Computed values

DFT-r2SCAN run on a-InGaZnO4 at a low density of 4.75 g/cm³, O atom (neighbours Ga at 1.84 Å (which has 4 O), In at 2.17 Å (5 O), In at 2.27 Å (4 O); 3.09 Å from the defect) at an O vacancy (charge +1; the missing O was bonded to 3 In and 1 Ga; nearest metals In at 2.0 Å, In at 2.3 Å, In at 2.5 Å, Ga at 2.7 Å and Zn at 3.5 Å) (remark: a learned potential made the glass; this form is never the stable one in HSE06) finished: s contribution to the local spin moment in the PAW sphere = 0.010 electrons, spin-up minus spin-down p occupancy of the atom's PAW sphere = 0.055 electrons